Simulation summary

1. dried amorphous SiO2, with strained, exposed Si and 1.4 free OH per nm², reaction HfCp(NMe2)3 → Hf(C5H5)(NMe2)2* + NMe2* (opening one of the surface's Si-O bonds; HfCp(NMe2)3 = (cyclopentadienyl)tris(dimethylamido)hafnium), 1.45 nm² cell: r2SCAN+rVV10 (remark: an unconfirmed saddle; one patch of a glass that a learned potential made; the slab has a lower form) Hf-O distance at the transition state (a bond that the reaction forms) 2.36 Å, N-Si distance at the transition state (a bond that the reaction forms) 1.80 Å, Hf-N distance at the transition state (a bond that the reaction breaks) 2.44 Å, O-Si distance at the transition state (a bond that the reaction breaks) 2.16 Å, lower bound on the transition state's imaginary frequency 87 cm-1
2. bare amorphous Al2O3, reaction HfCl4 → HfCl3* + Cl* (dissociative adsorption), 1.11 nm² cell: r2SCAN+rVV10 (remark: one patch of a glass that a learned potential made) Hf-O distance at the transition state (a bond that the reaction forms) 2.19 Å, Cl-Al distance at the transition state (a bond that the reaction forms) 2.24 Å, Hf-Cl distance at the transition state (a bond that the reaction breaks) 2.81 Å